Computed values

1. orthorhombic perovskite sodium magnesium fluoride: r²SCAN density 3.12 g/cm³, energy above competing phases -24 meV/atom, cohesive energy 4.60 eV/atom; vs experimental value: density = 3.06 g/cm³ (orthorhombic perovskite (neighborite))
2. Al₃PSe₃ in Amm2, #38: r²SCAN density 3.54 g/cm³, cohesive energy 4.03 eV/atom
3. Ba₅AuGa₅ in P-6m2, #187: r²SCAN density 6.10 g/cm³, energy above competing phases 63 meV/atom, cohesive energy 3.03 eV/atom, states at Fermi level 0.66 per eV per atom
4. CsRbK₂Pt₂ in P-3m1, #164: r²SCAN+rVV10 density 6.07 g/cm³, cohesive energy 2.62 eV/atom
5. Na2Pd(SeO4)2 in P-1: r²SCAN density 3.76 g/cm³, energy above competing phases 11 meV/atom, cohesive energy 3.70 eV/atom
6. SiP₂ (silicon diphosphide) in P-3m1, #164: r²SCAN+rVV10 density 3.31 g/cm³, energy above competing phases 299 meV/atom, cohesive energy 3.84 eV/atom, states at Fermi level 0.39 per eV per atom
7. RhO(OH) in Pmn21: PBE+D3 density 6.83 g/cm³
8. ErYN2 in R-3m: r²SCAN+rVV10 density 8.28 g/cm³, energy above competing phases 2 meV/atom